Calculated properties

DFT (r2SCAN) gives CdHg2ZnS3Se (Pm, no. 6) an average electron effective mass of 0.08 mₑ.
DFT (r2SCAN) gives YIn4P5 (I-4m2, no. 119) an average electron effective mass of 0.12 mₑ.
DFT (r2SCAN) predicts that SiZr2TiO8 (Cmm2, no. 35) (remark: doubtful) has an average electron effective mass of 3.03 mₑ.
DFT (LDA) predicts that Zn4Pb2Se4TeS (Cm) (remark: doubtful) has an average electron effective mass of 0.32 mₑ.